At the HSE06 hybrid DFT level, KNa₂Au₃AsP (R3m, No. 160) shows a cell volume per atom of 24.0 Å³ per atom.

According to DFT (PBEsol), Mg₂ScSn₃ (Cmmm, No. 65) has a cell volume per atom of 22.5 Å³ per atom.